DFT results

the gas-phase reaction SiH3(vinyl) → SiH4 + C2H2 was studied in transition-state theory on ωB97M-V//PBE0-D3(BJ) (remark: not checked against measurements), where its log10 of the high-pressure rate constant in s⁻¹ (200 °C) equals -29.0, its log10 of the high-pressure rate constant in s⁻¹ (300 °C) equals -21.5 and its log10 of the high-pressure rate constant in s⁻¹ (400 °C) equals -16.2.